Calculated properties

Q: What does PBEsol+SOC give for GdInO3 (P3m1, #156) (1:1 superlattice)?
A: The largest single-site spin moment (m_max) is 6.730 μ_B and the maximum absolute site-resolved orbital moment m_orb is 0.017 μ_B.

Q: What does PBEsol+DMFT give for NaCuMnTeSe (P3m1, #156) (2:2 superlattice)?
A: The highest long-lived on-site d-electron moment in the paramagnetic (PM) phase is 4.797 μ_B and the largest equal-time local magnetic moment of any d shell is 4.818 μ_B.